formula; space group; method; result
AuAlTe2; Pccm; r2SCAN+rVV10 shifted to the HSE06 gap; "refractive index at long wavelengths 2.80; electronic permittivity 7.86; refractive index at 589 nm 3.19; birefringence at long wavelengths 0.310; birefringence at 589 nm 0.452; onset of direct absorption at 1 per μm 2.05 eV"
Cs2NaZrI6 (cesium sodium zirconium iodide); C2/m; r2SCAN+rVV10; "nearest neighbours (Zr–I) 2.91 Å; nearest neighbours (Na–I) 3.07 Å; nearest neighbours (Cs–I) 3.85 Å"
Fe2RuSi (iron ruthenium silicide); Pmmm; r2SCAN; "plasma frequency 3.68 eV; rms Fermi velocity 3.91 ×10⁵ m/s; resistivity times mean free path 15.6 ×10⁻¹⁶ Ω m²; lowest plasma frequency 1.24 eV; highest plasma frequency 4.56 eV; resistivity times mean free path along best axis 10.7 ×10⁻¹⁶ Ω m²"
MgCd(NO2)4·2H2O; C2/c; r2SCAN; mean electron mass 12.00 electron masses
Rb4AgAuSb2 (rubidium silver gold antimonide); C2/m; r2SCAN + spin-orbit coupling; "valence spin splitting 0.00 meV; valence spin splitting coefficient α 0.00 eV Å; conduction spin splitting 0.00 meV; conduction spin splitting coefficient α 0.00 eV Å"
Na2CePmS4 (sodium cerium promethium sulfide); P2/m; r2SCAN; hole mass (along b) 17 m_e
Hf4NiCuP2 (hafnium nickel copper phosphide); Pm; r2SCAN; states at the Fermi level 0.62 per eV per atom
intermetallic VAu7; Fm-3m; r2SCAN; net moment 0.4 μB per atom
intermetallic SrMgPdAg; R3m; r2SCAN; resistivity times mean free path along worst axis 22.0 ×10⁻¹⁶ Ω m²
NiKAsCl6; P312; r2SCAN+U+rVV10 shifted to the HSE06 gap; "refractive index at 589 nm (across c) 2.02; refractive index at 589 nm (along c) 1.96"
intermetallic Pd3Au2Al4; C2/m; r2SCAN; "colour CIELAB (L*) 72; colour CIELAB (a*) 9; colour CIELAB (b*) -3; colour CIELAB (C*) 9"
Zn2VO3(PO4); Cm; r2SCAN; "field gradient Vzz (Zn) 4.99 ×10²¹ V/m²; field gradient's asymmetry (Zn) 0.93; quadrupole coupling size (Zn) 14.7 MHz; highest NQR line (Zn) 3.94 MHz; field gradient Vzz (V) 8.34 ×10²¹ V/m²; field gradient's asymmetry (V) 0.41"